Simulation summary

Calculations on Pb substituting for In in InAl3Ga2N6 [Cm] (1 in 4) with GGA-PBEsol (remark: doubtful) yield a net magnetic moment of the simulation cell (spin only) of 0.889 Bohr magnetons and a maximum atom-resolved spin moment of 0.158 Bohr magnetons.